Calculated properties

According to HSE06 on r²SCAN geometries, an In atom (bonded to 6 O at 2.10 to 2.39 Å) in low-density amorphous structure of InGaZnO4 at 5.24 grams per cubic centimetre (defect-free, melt-quenched sample 7) (remark: such values missed their lab check, which had only other elements; a learned potential made the glass) has a ¹¹⁵In nuclear quadrupole coupling constant (C_Q) of 148 MHz.